Computed values

Within G0W0@ωB97X-D3(BJ)//ωB97X-D3(BJ), gaseous Pt(OH)(dmap) (name: (1-dimethylamino-2-propoxo)(hydroxo)platinum) (remark: not checked against measurements) is found to have an ionization energy of occupied level 13, counted from the highest, degenerate levels grouped of 15.0 eV, an ionization energy of occupied level 14, counted from the highest, degenerate levels grouped of 15.2 eV, an ionization energy of occupied level 15, counted from the highest, degenerate levels grouped of 15.4 eV, an ionization energy of occupied level 16, counted from the highest, degenerate levels grouped of 15.9 eV, an ionization energy of occupied level 17, counted from the highest, degenerate levels grouped of 16.7 eV and an ionization energy of occupied level 18, counted from the highest, degenerate levels grouped of 17.2 eV.